DFT results

Formula & System & Functional & Lattice constant a [Å] & Mean distance to the nearest neighbour [Å] & Height between the outermost atoms [Å] & Spacing of the two layers' centres [Å] \\
\hline
HfSeTe & sheet, two layers, turned 180°, Te over Se & PBE+D3(BJ) & 3.806 & 2.737 & 10.41 & 7.028 \\